Calculated properties

Within DFT (r2SCAN), a neutral oxygen interstitial in Hf₂WIrO₈ (Cmmm) (24-atom simulation cell, with respect to the elemental phases) (remark: doubtful) is found to have a ΔEf of -0.76 eV.
A neutral silicon vacancy (5-fold site) in La₂Ir₄CuSi₃ (P4̄m2) (30-atom simulation cell, with respect to the elemental phases) was studied in DFT-PBEsol, where its ΔEf equals 3.96 eV.
A neutral molybdenum vacancy (site 1 of 3) in ordered W₀.₅Mo₀.₅ (Amm2) (Mo-rich limit, 36-atom supercell) was studied in PET-OMAD-S (machine-learned potential), where its ΔEf equals 3.32 eV.
Within DFT (LDA), a neutral tellurium antisite on the mercury site (4-fold site) in Hg₂TeBr₃ (P2₁/c) (24-atom simulation cell, with respect to the elemental phases) (remark: doubtful: it includes the strain energy of another functional's geometry) is found to have a ΔEf of 1.10 eV.
Within DFT (LDA), a neutral iridium vacancy (next to 12 Ir) in VIr₇ (Fm3̄m) (Ir-rich limit, 32-atom supercell) (remark: doubtful: it includes the strain energy of another functional's geometry) is found to have a ΔEf of 3.02 eV.
A neutral antimony interstitial in In₃As₂Sb (P3̄m1) (24-atom simulation cell, with respect to the elemental phases) was studied in DFT-PBEsol, where its ΔEf equals 1.38 eV.
Within vdW-DF2, a neutral antimony vacancy in In₇As₅Sb₂ (Immm) (28-atom simulation cell, with respect to the elemental phases) (remark: doubtful: it includes the strain energy of another functional's geometry) is found to have a ΔEf of -0.65 eV.
Within hybrid DFT (HSE06), a neutral P-on-As antisite (next to 4 Nb and 2 Ta) in Ta2Nb4As3P3 (C2) (36-atom cell, from the pure elements) (remark: doubtful: it includes the strain energy of another functional's geometry) is found to have a ΔEf of -0.58 eV.
A neutral hafnium antisite on the indium site in MgHf₄InN₂ (P6̄m2) (32-atom simulation cell, with respect to the elemental phases) was studied in MS1 (remark: doubtful: it includes the strain energy of another functional's geometry), where its ΔEf equals 0.83 eV.
A neutral germanium vacancy (site 1 of 2) in RbKZnGe (Amm2) (32-atom simulation cell, with respect to the elemental phases) was studied in DFT-PBEsol, where its ΔEf equals 1.84 eV.
Within SevenNet-l3i5 (machine-learned potential), a neutral lanthanum vacancy in LaFe (P6₃/mmc) (Fe-rich limit, 32-atom supercell) (remark: doubtful: it relaxed to a cell whose proportions differ from the given one's by over 8%) is found to have a ΔEf of 1.81 eV.
Within DFT (r2SCAN), a neutral vanadium vacancy in VPd₂NiGe₂ (P4̄m2) (24-atom simulation cell, with respect to the elemental phases) is found to have a ΔEf of 0.23 eV.
A neutral interstitial oxygen atom in Ti₇Co₆ (R3̄m) (Co-rich limit, 52-atom supercell) was studied in DFT (r2SCAN), where its ΔEf equals -2.79 eV.
A neutral phosphorus vacancy (site 3 of 4) in In₂Ga₅P₄As₃ (Cm) (28-atom simulation cell, with respect to the elemental phases) was studied in DFT (r2SCAN), where its ΔEf equals 3.90 eV.
A neutral tellurium vacancy (site 4 of 4) in Mo₂VReTe₈ (Imm2) (24-atom simulation cell, with respect to the elemental phases) was studied in rev-vdW-DF2 (remark: doubtful: it includes the strain energy of another functional's geometry), where its ΔEf equals 2.06 eV.
A neutral Al-on-P antisite (site 3 of 7) in Ga6Al2NP7 (Pm) (32-atom cell, from the pure elements) was studied in DFT (r2SCAN), where its ΔEf equals 3.51 eV.
A neutral ruthenium antisite on the cobalt site in VRuCoSi₃ (R3m) (24-atom simulation cell, with respect to the elemental phases) was studied in MS1 (remark: doubtful: it includes the strain energy of another functional's geometry), where its ΔEf equals 0.42 eV.
A neutral cobalt vacancy in CoCu₆Al (P4/mmm) (32-atom simulation cell, with respect to the elemental phases) was studied in DFT-PBEsol, where its ΔEf equals 0.82 eV.
Within DFT-PBEsol, a neutral iodine antisite on the bromine site in a sheet of AcFBrI (36-atom simulation cell, with respect to the elemental phases) is found to have a ΔEf of 0.54 eV.
A neutral sodium vacancy (site 2 of 2) in Na₃Sr₂CaSb₂Bi (Amm2) (36-atom simulation cell, with respect to the elemental phases) was studied in r2SCAN+rVV10 (remark: doubtful: it includes the strain energy of another functional's geometry), where its ΔEf equals 1.61 eV.
A neutral zinc interstitial in CdZn₃S₃Te (R3m) (32-atom simulation cell, with respect to the elemental phases) was studied in DFT (r2SCAN), where its ΔEf equals 1.78 eV.
A neutral zirconium vacancy (15-fold site) in Zr₁₀MnSb₅ (C2) (32-atom simulation cell, with respect to the elemental phases) was studied in MACE-MPA-0 (machine-learned potential), where its ΔEf equals 1.99 eV.
Within DFT (LDA), a neutral Ge-on-Mn antisite in CaCoMnGe2 (I-4m2) (25-atom cell, from the pure elements) (remark: doubtful: it includes the strain energy of another functional's geometry) is found to have a ΔEf of 0.81 eV.
Within LAK, a neutral titanium antisite on the chromium site in TiTaCr₄ (F4̄3m) (24-atom simulation cell, with respect to the elemental phases) (remark: doubtful: it includes the strain energy of another functional's geometry) is found to have a ΔEf of 0.17 eV.
Within TM, a neutral gold antisite on the silver site in Au₆Ag₂Ge (Cmmm) (27-atom simulation cell, with respect to the elemental phases) (remark: doubtful: it includes the strain energy of another functional's geometry) is found to have a ΔEf of 0.02 eV.
Within DFT-PBEsol, a neutral nitrogen interstitial in NbN (P6̄2m) (N-rich limit, 36-atom supercell) is found to have a ΔEf of 0.92 eV.
Within DFT (r2SCAN), a neutral copper vacancy (site 1 of 5) in CoAgCu₅ (I4mm) (35-atom simulation cell, with respect to the elemental phases) (remark: doubtful: the cells may be in different spin or electronic states, so their differences needn't come from the stated change) is found to have a ΔEf of 1.11 eV.
Within vdW-DF3-opt1, a neutral interstitial argon atom in Ca₃TaN₃ (Cmcm) (28-atom simulation cell, with respect to the elemental phases) (remark: doubtful: it includes the strain energy of another functional's geometry) is found to have a ΔEf of 4.07 eV.
Within r2SCAN+D3(BJ), a neutral interstitial nitrogen atom in BaLaTi₂O₆ (P4/mmm) (30-atom simulation cell, with respect to the elemental phases) is found to have a ΔEf of 2.78 eV.
A neutral selenium antisite on the phosphorus site in La₃PSe₂ (C2/m) (36-atom simulation cell, with respect to the elemental phases) was studied in DFT-PBEsol, where its ΔEf equals -0.66 eV.
A neutral iridium vacancy in CaIr₄Si₂ (P4₂/mnm) (28-atom simulation cell, with respect to the elemental phases) was studied in rev-vdW-DF2 (remark: doubtful: it includes the strain energy of another functional's geometry), where its ΔEf equals 1.70 eV.
A neutral gallium antisite on the tin site in Ti₆GaSn₂ (P31m) (27-atom simulation cell, with respect to the elemental phases) was studied in rev-vdW-DF2 (remark: doubtful: it includes the strain energy of another functional's geometry), where its ΔEf equals 0.02 eV.